Crystal & Space group & Functional & Result \\
\hline
Y$_2$CaS$_4$ & Pnma & the study of doping limits (r²SCAN, against HSE06's band edges) & n-type doping limit below the conduction band minimum -0.19 eV; p-type Fermi level limit above E$_v$ 0.94 eV \\
Tb$_3$NS$_3$ & Pnma & the study of doping limits (r²SCAN, against HSE06's band edges) & n-type doping limit below the conduction band minimum -0.817 eV; p-type Fermi level limit above E$_v$ 1.12 eV \\
BiNdCaBaO$_6$ & P$\bar{1}$ & the study of doping limits (r²SCAN, against HSE06's band edges) & n-type doping limit below the conduction band minimum 1.55 eV \\
In$_2$BeSiN$_4$ & I$\bar{4}$2m & the study of doping limits (r²SCAN, against HSE06's band edges) & n-type doping limit below the conduction band minimum -0.06 eV; p-type Fermi level limit above E$_v$ 2.41 eV \\
SrZn2As2 & P-3m1 & the study of doping limits (r²SCAN, against HSE06's band edges) & n-type doping limit below the conduction band minimum 0.009 eV; p-type Fermi level limit above E$_v$ -0.95 eV \\
AgZn3InS5 & P1 & the study of doping limits (r²SCAN, against HSE06's band edges) & n-type doping limit below the conduction band minimum 0.62 eV; p-type Fermi level limit above E$_v$ 0.73 eV \\
Sn$_2$BeMgAs$_4$ & I$\bar{4}$ & the study of doping limits (r²SCAN+rVV10, against HSE06's band edges) & n-type doping limit below the conduction band minimum 0.01 eV; p-type Fermi level limit above E$_v$ 0.30 eV \\
SrLiP & P6$_3$/mmc & the study of doping limits (r²SCAN, against HSE06's band edges) & n-type doping limit below the conduction band minimum 0.04 eV; p-type Fermi level limit above E$_v$ -0.43 eV \\
orthorhombic CaSnN2 & Pna2_1, #33 & the study of doping limits (r²SCAN, against HSE06's band edges) & n-type doping limit below the conduction band minimum -0.59 eV; p-type Fermi level limit above E$_v$ 1.17 eV \\
HgBeGe$_2$As$_4$ & I$\bar{4}$ & the study of doping limits (r²SCAN, against HSE06's band edges) & n-type doping limit below the conduction band minimum 0.091 eV; p-type Fermi level limit above E$_v$ -0.01 eV \\
CaAl2Si2-type BaCd2As2 & P-3m1 & the study of doping limits (r²SCAN, against HSE06's band edges) & n-type doping limit below the conduction band minimum -0.369 eV; p-type Fermi level limit above E$_v$ -0.60 eV \\
SrLu$_2$O$_4$ (strontium lutetium oxide) & Cmcm & the study of doping limits (r²SCAN, against HSE06's band edges) & n-type doping limit below the conduction band minimum -0.27 eV; p-type Fermi level limit above E$_v$ 0.85 eV \\
Nd$_2$Hf$_2$O$_7$ (neodymium hafnate) & Fd$\bar{3}$m & the study of doping limits (r²SCAN, against HSE06's band edges) & n-type doping limit below the conduction band minimum 0.61 eV; p-type Fermi level limit above E$_v$ 1.24 eV \\
LaPO4 & P21/c & the study of doping limits (r²SCAN, against HSE06's band edges) & n-type doping limit below the conduction band minimum 1.65 eV; p-type Fermi level limit above E$_v$ 1.25 eV \\
P$_4$Se$_4$ & P2$_1$/c & the study of doping limits (r²SCAN+rVV10, against HSE06's band edges) & n-type doping limit below the conduction band minimum 0.63 eV \\
K4BaI6 & Cmcm & the study of doping limits (r²SCAN+rVV10, against HSE06's band edges) & n-type doping limit below the conduction band minimum 0.00 eV; p-type Fermi level limit above E$_v$ 0.75 eV; larger of the doping-limit offsets E$_C$ − E$_{lim}$(n) and E$_{lim}$(p) − E$_V$ 0.75 eV \\